First-principles data

Compound  System  Method  Remark  Result
OH-terminated α-cristobalite SiO₂(101) bearing 4.9 single Si–OH groups per square nanometer  C atom (in C10H25HfN2O; bonded to 3 H and N; C-N 1.45 Å) of the adsorbed product of the step O-Hf(NEtMe)3* + tBuOH → O-Hf(NEtMe)2(OtBu)* + HNEtMe (earlier: Hf(NEtMe)4 binds at O-H and loses NEtMe as HNEtMe), θ = 0.61 nm⁻²  r²SCAN ΔSCF on r²SCAN+rVV10 geometries  not checked against measurements; the product may have lower forms  C 1s core-level shift relative to C bonded to 3 H and one N in gas-phase Hf(NEtMe)4 0.18 eV; ΔBE_initial-state(C 1s) vs. C bonded to 3 H and N in Hf(NEtMe)4(g) 0.64 eV; contribution of final-state effects to the C 1s XPS shift relative to carbon bonded to 3 H and N in gaseous tetrakis(ethylmethylamido)hafnium -0.46 eV
gaseous GeH2Me2⁺  doublet, cation of: dimethylgermane  ωB97X-D3(BJ)  -  zero-point energy 2.340 eV